{"compound": "CoC4N2H4Cl2", "system": "silicon atom occupying a carbon lattice site (Si(C)) in a sheet, 1 in 8", "method": "HSE", "remark": "doubtful: the run may have ended in a false, metastable or unconverged electronic or spin state", "electron affinity [eV]": 3.83}